DFT results

r2SCAN+rVV10 predicts that a free-standing (010) film of 6 cation layers cut from polar orthorhombic (Pca21) HfO2 (polar axis c, with 2 × (O replaced by NH) on each face per 26 Å² cell) (remark: not checked against measurements) has an average interatomic distance from N to its 4 cation neighbours inside the film of 2.09 Å and a mean Bader charge, N with CN = 4 (cations), inside the film of -1.63 e.